When S substituting for Ni at the (011) twin boundary in MnP-type NiSi (substituting on the most open Ni site, one solute atom per 0.66 nm²) is calculated with r²SCAN (remark: not checked against measurements), the impurity segregation energy with respect to a substitutional lattice site in bulk NiSi (negative if bound) is -0.23 eV.